We ran rev-vdW-DF2 with HSE06 band edges on Kᵢ in tungstenite (tungsten(IV) sulfide) (P6₃/mmc, no. 194) (chemical potentials referenced to the elemental phases) (remark: a lower state may be missing; not converged with the cell's size; not checked against measurements) and found that its defect formation energy at mid-gap is 1.25 eV and its defect charge state q (EF at midgap) is 1 e.
We ran r2SCAN with HSE06 band edges on interstitial F in zinc-blende AlP (F-43m) (with the pure elements as reservoirs) (remark: a lower state may be missing; not checked against measurements) and found that its defect formation energy at mid-gap is -2.49 eV and its defect charge state q (EF at midgap) is -1 e.
We ran rev-vdW-DF2 with HSE06 band edges on P_Ti in anatase titanium(IV) oxide (chemical potentials referenced to the elemental phases) (remark: not checked against measurements) and found that its defect formation energy at mid-gap is 3.39 eV and its defect charge state q (EF at midgap) is 1 e.
When Oᵢ in h-boron nitride (chemical potentials referenced to the elemental phases) is calculated with rev-vdW-DF2 with HSE06 band edges (remark: a lower state may be missing; not checked against measurements), the defect formation energy at mid-gap is 0.90 eV and the defect charge state q (EF at midgap) is -2 e.
When As_O in tetragonal zirconium(IV) oxide (P4₂/nmc, no. 137) (chemical potentials referenced to the elemental phases) is calculated with r2SCAN with HSE06 band edges (remark: an unsure finite-size correction; not checked against measurements), the defect formation energy at mid-gap is 6.42 eV and the defect charge state q (EF at midgap) is 7 e.
We ran r2SCAN+rVV10 with HSE06 band edges on Ruᵢ in alpha-diarsenic tritelluride (chemical potentials referenced to the elemental phases) (remark: a lower state may be missing; not checked against measurements) and found that its defect formation energy at mid-gap is 0.69 eV and its defect charge state q (EF at midgap) is 2 e.
We ran HSE06 on interstitial H in HfZrO4 (P21) (an ordered alloy, with the pure elements as reservoirs) (remark: a lower state may be missing; not checked against measurements) and found that its defect formation energy at mid-gap is 0.15 eV, its defect charge state q (EF at midgap) is 1 e, its defect formation energy at the valence band maximum (q = +1) is -2.72 eV and its defect formation energy at the valence band maximum (q = -1) is 5.33 eV.
When Ta_Ba in tetragonal barium metatitanate (P4mm, no. 99) (chemical potentials referenced to the elemental phases) is calculated with r2SCAN with HSE06 band edges (remark: the perfect host is probably unstable at 0 K; not checked against measurements), the defect formation energy at mid-gap is -0.02 eV and the defect charge state q (EF at midgap) is 3 e.